First-principles data

Compound, Case, Functional, Result
second transition state in the aqueous cleavage of the Ge-O bond of Ge(OH)3-OSiH3 (a cluster model of SiGe's oxide) by HF, "6 further explicit waters, etchant at 1 mol/L, associative path; at this point: 2 H transfers", ωB97M-V/SMD//B3LYP-D4, Wiberg bond order between the central Ge and the leaving O 0.43; net atomic charge of the germanium centre from intrinsic atomic orbitals 1.77 e; leaving O atom charge (IAO) -0.90 e
fourth transition state in the aqueous cleavage of the Ge-O bond of Ge(OH)F2-OSiH3 (a cluster model of SiGe's oxide) by acid hydrolysis with H3O⁺, "3 further explicit waters, etchant at 1 mol/L, associative path; at this point: Ge-O breaks", ωB97M-V/SMD//B3LYP-D4, Wiberg bond order between the central Ge and the leaving O 0.06; net atomic charge of the germanium centre from intrinsic atomic orbitals 1.92 e; leaving O atom charge (IAO) -0.89 e
second transition state in the aqueous cleavage of the Ge-O bond of Ge(OH)3-OSiH3 (a cluster model of SiGe's oxide) by HF2⁻, "1 further explicit water, etchant at 1 mol/L, associative path; at this point: Ge-O breaks and H transfer", ωB97M-V/SMD//B3LYP-D4, Wiberg bond order between the central Ge and the leaving O 0.36; net atomic charge of the germanium centre from intrinsic atomic orbitals 1.76 e; leaving O atom charge (IAO) -0.92 e
the fourth intermediate in the aqueous cleavage of the Ge-O bond of Ge(OH)3-OGe(OH)3 (a cluster model of GeO2) by oxalic acid, "3 further explicit waters, etchant at 1 mol/L, associative path; at this point: adduct", ωB97M-V/SMD//B3LYP-D4, Wiberg bond order between the central Ge and the leaving O 0.44; net atomic charge of the germanium centre from intrinsic atomic orbitals 1.71 e; leaving O atom charge (IAO) -0.79 e
the third transition state in the aqueous cleavage of the Ge-O bond of Ge(OGeH3)(OH)2-OGeH3 (a cluster model of GeO2) by H2O2 (keeping its O-O bond), "3 further explicit waters, etchant at 1 mol/L, associative path; at this point: Ge-O breaks", ωB97M-V/SMD//B3LYP-D4, Wiberg bond order between the central Ge and the leaving O 0.15; net atomic charge of the germanium centre from intrinsic atomic orbitals 1.73 e; leaving O atom charge (IAO) -0.84 e
second intermediate in the aqueous cleavage of the Ge-O bond of Ge(OH)F2-OSiH3 (a cluster model of SiGe's oxide) by F⁻, "3 further explicit waters, etchant at 1 mol/L, associative path; at this point: adduct", ωB97M-V/SMD//B3LYP-D4, Wiberg bond order between the central Ge and the leaving O 0.70; net atomic charge of the germanium centre from intrinsic atomic orbitals 1.81 e; leaving O atom charge (IAO) -0.99 e
"hydrolysis TS of the Ge-O bond in the SiGe cluster model Ge(SiH3)3-OH, solvated in water", "3 further explicit waters, in pure water, direct path with no adduct; at this point: Ge-O forms, Ge-O breaks and 4 H transfers", ωB97M-V/SMD//B3LYP-D4, Wiberg bond order between the central Ge and the leaving O 0.27; net atomic charge of the germanium centre from intrinsic atomic orbitals 0.24 e; leaving O atom charge (IAO) -0.73 e; bond order (Wiberg) of the nascent Ge–O bond 0.36
the intermediate in the aqueous cleavage of the Ge-O bond of Ge(OH)3-OGe(OH)3 (a cluster model of GeO2) by F⁻, "2 further explicit waters, etchant at 1 mol/L, associative path; at this point: adduct", ωB97M-V/SMD//B3LYP-D4, Wiberg bond order between the central Ge and the leaving O 0.55; net atomic charge of the germanium centre from intrinsic atomic orbitals 1.76 e; leaving O atom charge (IAO) -0.95 e; Wiberg bond order (WBO) of the new germanium–fluorine bond 0.48